1. the gas-phase dissociation SF3⁺ → SF2⁺ + F: ωB97M-V//ωB97X-D3(BJ) (remark: not checked against measurements) dissociation energy at 0 K 4.17 eV
2. 4H-SiC(0001) with each surface Si atom singly terminated by hydrogen, band of the antisymmetric Mo-O stretch of O bonded to Mo (one mode per cell) at the reacting site after the step Si-H* + MoO2Cl2 → Si-MoO2Cl* + HCl, 1.0 nm² surface cell: rev-vdW-DF2 (remark: the product may have lower forms) mean length of the stretching bonds 1.692 Å
3. bare NiAl(110), N atom (in N2; bonded to N, and to Ni of the surface) of reacted N2O (split into N2 (on Ni) and O (on Al and Ni)), coverage 1.08 per nm²: RPBE ΔSCF on r2SCAN+rVV10 geometries (remark: not checked against measurements; other products may be lower) core-level N 1s binding-energy shift (relative to N bonded to N in gaseous N2O, after adding the adsorbate-free surface's work function) -3.21 eV
4. In-doped rocksalt Al₀.₈₃Sc₀.₁₇N with 8.33% of the cation sites substituted, stress-free, Al₃₆Sc₈In₄N₄₈ SQS supercell, one configuration: r2SCAN (remark: the same calculation in r2SCAN+rVV10 missed its lab check) energy relative to the wurtzite phase 317.6 meV per formula unit